formula & system & method & remark & result \\
\hline
Si substituting for Co at the coincidence interface of Si-terminated CoSi2(111) with β-Si3N4(0001) & substituting on the most open Co site, one antisite atom per 0.49 nm², matched at 4:1 surface cells, rotated by 0°, Si3N4 strained by -1.2% and -1.2% & r2SCAN & not checked against measurements; an idealized interface, with no sites tried inside the Si3N4 & impurity segregation energy with respect to a substitutional lattice site in bulk CoSi2 (negative if bound) -0.92 eV \\
S substituting for Si at the Σ3 (112)[1-10] symmetric tilt grain boundary in fluorite CoSi2 & one solute atom per 1.04 nm² & r2SCAN & not checked against measurements & lowest segregation energy, referenced to a substitutional site in bulk CoSi2 (negative values favour segregation) -0.22 eV \\
substitutional S on the Si site at the Si-terminated CoSi2(111)/Ru(0001) coincidence interface & one solute atom per 0.86 nm², matched at 7:13 surface cells, rotated by 5.2°, Ru strained by 2% and 2% & RPBE & not checked against measurements; an idealized interface, with no sites tried inside the Ru & lowest segregation energy, referenced to a substitutional site in bulk CoSi2 (negative values favour segregation) -0.50 eV \\
substitutional C on the Si site at the Si-terminated CoSi2(111)/Ta-terminated WC-type TaN(0001) coincidence interface & substituting on the most open Si site, one solute atom per 0.86 nm², matched at 7:12 surface cells, rotated by 10.9°, TaN strained by -2.2% and -2.2% & r2SCAN & not checked against measurements; an idealized interface, with no sites tried inside the TaN & impurity segregation energy with respect to a substitutional lattice site in bulk CoSi2 (negative if bound) -1.71 eV \\